DFT results

| formula | symmetry | case | method | result |
|---|---|---|---|---|
| Pb₃ZrTi₂O₉ | #6 | - | MACE-MPA-0+D3(BJ) (machine-learned potential) | lowest optical phonon at the zone centre (negative if imaginary) 28.62 cm⁻¹ |
| LiAlSn₂O₆ | #146 | - | rigid-ion Morse (force field) | lowest optical phonon at the zone centre (negative if imaginary) 164.4 cm⁻¹ |
| LiGaS₂ | #47 | - | PET-OMAD-S (machine-learned potential) | lowest optical phonon at the zone centre (negative if imaginary) -103.8 cm⁻¹ |
| Yb2Ti2O7 | Fd-3m | +1.5% biaxial strain in the (001) plane | DFT-PBEsol | lowest optical phonon at the zone centre (negative if imaginary) -53.75 cm⁻¹; mean electronic relative permittivity 6.034; long-wavelength refractive index (mean over directions) 2.456; birefringence (extraordinary less ordinary index) -0.020 |
| 2H-SiGe | - | +1.6% biaxial strain in the (10-10) plane | PET-OMat-S (machine-learned potential) | lowest optical phonon at the zone centre (negative if imaginary) 75.54 cm⁻¹ |
| zinc-blende CuCl | - | +2% uniaxial strain along [001] | MACE-MPA-0 (machine-learned potential) | lowest optical phonon at the zone centre (negative if imaginary) 139.8 cm⁻¹ |
| TiZr₂WSi₄ | #25 | - | MACE-MPA-0 (machine-learned potential) | lowest optical phonon at the zone centre (negative if imaginary) 44.91 cm⁻¹ |
| Cd₂SbVAs₄ | #25 | - | DFT-PBEsol | lowest optical phonon at the zone centre (negative if imaginary) 26.86 cm⁻¹ |
| TiNbAlC | #187 | - | PET-MAD-S 1.6 (machine-learned potential) | lowest optical phonon at the zone centre (negative if imaginary) 93.71 cm⁻¹ |
| Ru2AsO | Pmm2 | - | DFT (LDA) | lowest optical phonon at the zone centre (negative if imaginary) -135.1 cm⁻¹ |
| wurtzite ZnS | - | +2.25% uniaxial strain along [0001], other dimensions held | Stillinger-Weber (force field) | lowest optical phonon at the zone centre (negative if imaginary) 87.06 cm⁻¹ |
| AgAl₃ | #123 | on the lattice of CoAl3 | DFT-PBE | lowest optical phonon at the zone centre (negative if imaginary) 116.0 cm⁻¹ |